Compound & System & Theory & Remark & Result \\
\hline
β-Si3N4(0001) surface terminated with 6.0 NH2 and 6.0 NH per nm² & band of the bend of NH bonded to two Si (the 4th highest in wavenumber of 4 such; one mode per cell) at the reacting site after the step N-H* + SiCl4 → N-SiCl3* + HCl, 1.5 nm² cell & DFT-PBEsol & not checked against measurements; the product may have lower forms; rough, from few k-points & infrared intensity (per cell, summed over both in-plane directions) 43 km/mol \\
amorphous InGaZnO4 surface with 6.9 OH groups per nm² & band of the bend of OH bonded to Al and Zn (mixed with the bend of OH bonded to two Zn; the higher in wavenumber of 2 such; one mode per cell) at the reacting site after the step O-AlCl2* + H2O → O-AlCl(OH)* + HCl (earlier: AlCl3 monomer binds at O-H and loses Cl as HCl), 1.2 nm² cell & DFT-PBEsol & such values missed their lab check in r2SCAN+rVV10; one small patch, and a learned potential made the glass; the product may have lower forms & harmonic wavenumber 753 cm-1 \\